- mono-H-terminated Si(100)-(2×1) (one H bonded to each dimer atom), etch step (*Si)2(*SiH)SiH + CF2(g) → (*Si)(*SiH)SiH-CF2-*Si (CF2 inserting into the Si-Si back bond), 1.18 nm² cell: transition-state theory on rev-vdW-DF2//r²SCAN+rVV10 (remark: r2SCAN+rVV10 missed its lab check on barriers) log10 of the rate in s⁻¹ at which a free site reacts over the barrier with the gas at 1 Torr, 25 °C -0.4, log10 of the rate in s⁻¹ at which a free site reacts over the barrier with the gas at 1 Torr, 250 °C 0.2, log10 of the rate in s⁻¹ at which a free site reacts over the barrier with the gas at 1 Torr, 600 °C 0.7, log10 of the kinetic constant in s⁻¹ for the adsorbed molecule passing over the barrier at 25 °C 7.7
- α-cristobalite SiO2(101) terminated by 4.9 non-geminal single silanol groups per nm², reaction O-H* + Si2Cl6 → O-Si(SiCl3)Cl2* + HCl (first ligand exchange; SiCl3 = trichlorosilyl), 1.63 nm² cell: transition-state theory on HSE06-D3(BJ)//r²SCAN+rVV10 (remark: r2SCAN+rVV10 missed its lab check on barriers) decadic logarithm of the rate per available site in 1/s, from the gas phase over the barrier, at 1 Torr and 100 °C -1.3, decadic logarithm of the rate per available site in 1/s, from the gas phase over the barrier, at 1 Torr and 200 °C -1.2, decadic logarithm of the rate per available site in 1/s, from the gas phase over the barrier, at 1 Torr and 300 °C -1.1, decadic logarithm of the rate per available site in 1/s, from the gas phase over the barrier, at 1 Torr and 400 °C -1.0, log10[k(100 °C)/s⁻¹], starting from the adsorbed state 2.9, log10[k(200 °C)/s⁻¹], starting from the adsorbed state 4.8